Calculated properties

hydroxylated monoclinic-phase ZrO₂(1̄11) at 4.5 bridging OH per nm², reaction O-H* + Si2Cl6 → O-Si(SiCl3)Cl2* + HCl (first ligand exchange; SiCl3 = trichlorosilyl), 1.33 nm² supercell by r2SCAN+rVV10 (remark: not checked against measurements; includes a rearrangement of the surface) → reactant adsorption energy (negative if bound) -2.51 eV
unsupported (010) nanosheet comprising 5 cationic layers of antipolar Pbca-Hf₀.₅Zr₀.₅O₂, indices based on a 10.0 × 5.2 × 5.1 Å unit cell, layered Hf/Zr ordering, bare surfaces by one-shot HSE06 on r2SCAN+rVV10 orbitals and geometries (remark: not checked against measurements; it may have no barrier to the lower form; only metastable) → surface energy (mean of both faces) 1.66 J m⁻², excess energy over the monoclinic bulk crystal (space group P21/c) 579.0 meV per cation
amorphous GaZnO_x (Ga/Zn = 1/1), O atom (bonded to 3 Ga and 1 Zn; to 2 Ga and 1 Zn without the defect; 2.44 Å from the defect) at an O vacancy holding two H (charge 0; as two H on metals; the missing O was bonded to 2 Ga and 1 Zn; nearest metals Ga at 1.8 Å, Ga at 1.9 Å, Zn at 2.4 Å, Zn at 2.6 Å and Ga at 3.4 Å) by r²SCAN (remark: such values missed their lab check; a learned potential made the glass; includes a lasting rearrangement of the glass) → ¹⁷O quadrupolar coupling constant C_Q 2.73 MHz, quadrupole asymmetry parameter η 0.54
amorphous GaZnO_x (Ga/Zn = 1/5), O atom (bonded to 1 Ga and 3 Zn; to 1 Ga and 2 Zn without the defect; 3.87 Å from the defect) at an O vacancy holding one H (charge +1; as H on metal; the missing O was bonded to 1 Ga and 3 Zn; nearest metals Ga at 1.8 Å, Zn at 2.1 Å, Zn at 2.6 Å, Zn at 2.8 Å and Ga at 3.2 Å) by HSE06 on r2SCAN geometries (remark: such values missed their lab check; a learned potential made the glass) → ¹⁷O quadrupolar coupling constant C_Q 4.53 MHz
missing oxygen atom near the interface of o-HfO₂(100) on a-SiO₂, z = 5.9 Å into a-SiO₂ (z = 0 at interface 2), bonding neighbors: 2 Si by HSE (remark: one site in one model) → total spin magnetisation in charge state +2 0.00 μ_B, shortest distance between Si atoms on opposite sides of the vacancy, charge state +2 4.85 Å
molybdenum vacancy close to the a-HfO₂/ML-MoS₂ interface, monolayer MoS₂ side of interface 1, 3.0 Å in, site with 6 S neighbours by r2SCAN+rVV10 (remark: one site in one model; one charge is only metastable; the carrier is trapped on other atoms nearby; not converged with the cell's size; the same calculation in HSE06 missed its lab check) → -2/-3 transition energy above the valence-band top of single-layer MoS₂ 1.83 eV
O vacancy near the SiO₂ interface on the polar faces of 4H-SiC (model 3), interface 2 between 4H-SiC (C face, (0001̄)) and amorphous SiO₂, 4.4 Å into the SiO₂, 2 Si nearest neighbours by r²SCAN (remark: one site in one model; shallow levels aren't counted) → stable charge state across the 4H-SiC band gap 0.00 e
Cl/NiSi₂(111) (adatom, Si-terminated surface, preadsorbed CO at 7.8 nm⁻²), surface cell area 1.15 nm² by rev-vdW-DF2 (remark: this method missed its lab check on clean surfaces; the layer rearranges into a lower form than its reference; an adsorbed state may be short-lived; the layer has a lower arrangement that the search missed; the layer is metastable) → binding energy to the surface (negative if bound) -3.47 eV
Si in Fd3̄m, Mn on an interstitial site at the Shockley partial with a 90° angle between Burgers vector and dislocation line, Burgers vector 1/6⟨112⟩, line along ⟨110⟩, glide plane (111), core structure: glide set, with the single-period reconstruction, one defect per 15.4 Å of line by r²SCAN (remark: this method missed its lab check; the clean core has a lower form, which was corrected for) → binding energy to the dislocation in charge state +1 (positive = attractive) 0.45 eV, binding energy to the dislocation in charge state 0 (positive = attractive) 0.60 eV
α-Al₂O₃, defect pair of a Cl-on-O substitution and an Y-on-Al substitution, charge +2, spin 1/2, about C1 symmetry, nucleus: Al with 6 O at 1.84 to 1.98 Å, 1.87 Å from the atom with the most spin by HSE → aluminum-27 nuclear quadrupole coupling eQV_zz/h -1.90 MHz, η 0.40, Voronoi spin population of the atom -0.007 electrons, PAW-sphere s spin population of the atom -0.002 electrons, site-projected net spin of p character (PAW sphere) -0.004 electrons, d-orbital spin population in the atom's PAW sphere -0.001 electrons
amorphous InZnO_x (In/Zn = 1/5), Zn atom (bonded to 4 O; 3.10 Å from the defect) at an O vacancy holding one H (charge -1; as H on metal; the missing O was bonded to 2 In and 1 Zn; nearest metals In at 1.7 Å, Zn at 1.8 Å, In at 2.6 Å, Zn at 2.8 Å and In at 3.0 Å) by HSE06 on r2SCAN geometries (remark: such values missed their lab check; a learned potential made the glass; it may ionize in a larger cell; metals trap two of the electrons, and in HSE06 such forms are almost never as stable as charge +1) → C_Q(⁶⁷Zn) 35.1 MHz
substitutional Sb on a Si site at the C54 TiSi₂(001)/N-terminated TiN(111) coincidence interface, interfacial area of 1.38 nm² per solute, 7:19 surface-cell matching, rotated 4.2°, strains of -3.1% and -3.6% applied to TiN, a the shortest and c the longest lattice axis by RPBE (remark: the same calculation in r2SCAN missed its lab check; an idealized interface, with no sites tried inside the TiN; the host has moments that may be an artifact; the conductor would break within itself first; the fracture surfaces are metastable) → Rice-Wang change in work of separation per solute atom, solute on the TiSi₂ fracture surface (negative if embrittling) -1.21 eV
BCl₃ on an a-Ta₂O₅ surface with an OH density of 4.7 nm⁻², coverage 0.79 × 10¹⁴ cm⁻², molecular state by r2SCAN+rVV10 (remark: one small patch, and a learned potential made the glass; the surface is metastable, as it has a lower form) → energy cost of deforming the surface to its adsorbed geometry 0.82 eV, adsorbate strain energy (distortion/interaction analysis) 1.67 eV, interaction energy (E_int) of the distorted fragments, adsorbate and surface -4.15 eV, nonlocal correlation contribution to the adsorption energy (dispersion) -0.27 eV, ΔE_ZPE on adsorption 0.03 eV, maximum adsorbate vibrational wavenumber (harmonic approximation) 973 cm^-1
α-cristobalite SiO₂(101) with 4.9 Q³ silanols/nm², C atom (in C4H10AlO3; bonded to 2 H, O and C) of the adsorbed product of the step O-AlEt2* + O3 → O-AlEt(CH2CH2-OOOH)* (earlier: AlEt3 monomer binds at O-H and loses Et as C2H6), at a coverage of 0.61/nm² by PBEsol ΔSCF on r2SCAN+rVV10 geometries (remark: its lab check passed, but had no case like this; the product may have lower forms) → BE(C 1s) relative to E_vac of the surface prior to adsorption (single-line experimental calibration) 291.53 eV
bulk CdTe (F-43m) in which 6.25% of the tellurium sites are occupied by iodine (impurity density 9.0×10²⁰ cm⁻³), periodic doping, neutral charge state, lattice vectors held at pristine r2SCAN+rVV10 values, SOC off by HSE06 on r2SCAN geometries (remark: not checked against measurements) → electron–dopant scattering potential (rms matrix element × cell volume) for states 0.96 Å⁻¹ apart and 1.06 eV from the band edge 22 eV Å³
B solute at a symmetric Σ11 (113)/[11̄0] tilt boundary in BCC W, at interstitial sites, 3.0 atoms nm⁻² of solute by PBEsol+SOC + Landauer transport (remark: the same calculation in r2SCAN missed its lab check on pure metals' clean boundaries; the functionals differ widely on the added resistance; may not be converged) → additional specific resistance due to the solute 0 fΩ m², specific resistance 1.53 fΩ m², mean electron reflectivity 55.0 %, area-normalized Landauer conductance 0.3599 ×10¹⁵ S/m²